compound	space group	system	functional	frequency ω at which the normalized cumulative κ_L of 100 nm grains reaches 50% [cm⁻¹]	frequency ω at which the normalized cumulative κ_L of 100 nm grains reaches 90% [cm⁻¹]
Sc2Te5O13	P-1, triclinic	temperature: 300 K	r2SCAN+rVV10	44	182
Rb4CuSi2O7	P-1, triclinic	temperature: 300 K	r²SCAN	69	463
CrUO4	Pbcn, orthorhombic	temperature: 600 K	r2SCAN+U	77	238
stannite-type Cu2FeSnSe4	-	temperature: 300 K	r²SCAN	45	94
antifluorite K2O	-	temperature: 300 K	r²SCAN	83	162
MgIn2GeN4	I-42m	at 300 K	r²SCAN	102	197
ZnIn2Te2S2	P1, triclinic	temperature: 600 K	r2SCAN+rVV10	36	59
Cu2GeS3	Cmc21, orthorhombic	temperature: 300 K	r²SCAN	51	99